Calculated properties

beta-Si₃N₄, S at the N position (site 1 of 2), 1 out of 16 by DFT-PBEsol → calculated widest gap near the Fermi level 1.685 eV, calculated gap between filled and empty levels 0.421 eV [lab value: undoped Si3N4 (amorphous): band gap = 5.0 eV (stoichiometric)]
ordered K₀.₂₅Na₀.₇₅I (space group Pm-3m) by mBJ → calculated widest gap near the Fermi level 5.497 eV, calculated gap between filled and empty levels 5.497 eV